DFT results

Compound	System	Method	Remark	Result
otherwise hydrogen-terminated Si(110) surface	band of the Ge-Si stretch of SiH3 bonded to Ge (mixed with the motion of the slab's own bonds; one mode per cell) at the reacting site after the step SiH4(g) → SiH3* + H* (at two bonded surface atoms (bare Ge and bare Ge)), 1.3 nm² per periodic cell	r2SCAN+rVV10	the product may have lower forms	d_avg of the bonds involved in the stretching mode 2.386 angstrom; longitudinal Cartesian force constant between the bonded atoms 8.1 eV/Å²
amorphous SiO2 with 4.1 OH per nm²	band of the antisymmetric Si-O stretch of O bonded to two Si (one mode per cell) at the reacting site after the step O-H* + SiMe3Cl → O-SiMe2Cl* + CH4, 1.5 nm² cell	r2SCAN+rVV10	one small patch, and a learned potential made the glass; the product may have lower forms	d_avg of the bonds involved in the stretching mode 1.615 angstrom; longitudinal Cartesian force constant between the bonded atoms 26.6 eV/Å²
β-Si3N4(0001) covered with NH2 (6.0 nm⁻²) and NH (6.0 nm⁻²)	band of the N-H stretch of weakly hydrogen-bonded NH2 bonded to Hf and Si (the lower in wavenumber of 2 such; one mode per cell) at the reacting site after the step N-HfCl3* + NH3 → N-HfCl2(NH2)* + HCl (earlier: HfCl4 binds at N-H and loses Cl as HCl), 1.5 nm² per periodic cell	GGA-PBEsol	the product may have lower forms	d_avg of the bonds involved in the stretching mode 1.036 angstrom